Simulation summary

| compound | symmetry | functional | average Mg-site bond length (6 nearest neighbors) [Å] |
|---|---|---|---|
| Mg₅B₃O₉F | Cm, No. 8 | r2SCAN | 2.129 |
| SrMg₄O₅ | C2/m, No. 12 | PBEsol | 2.196 |
| ZnMg₄Se₂Te₃ | C2/m, No. 12 | r2SCAN | 2.901 |
| SrMg₂NiF₈ | P2/m, No. 10 | PBEsol | 2.034 |